First-principles data

HSE06 ΔSCF on r2SCAN+rVV10 geometries run on bare monoclinic HfO2(001), Cl atom (in ClF; bonded to F, and to O of the surface) of reacted ClF3 (split into ClF (on O) and 2 × F (on Hf)), coverage 0.95 per nm² (remark: its lab check passed, but had no case like this; the surface is metastable, as it has a lower form; other products may be lower; less sure, as electrons probably drifted into a level that the hole pulls down) finished: Cl 2p3/2 core-level binding energy (CLBE, from the surface's pre-adsorption vacuum level, aligned to one measured peak) = 209.80 eV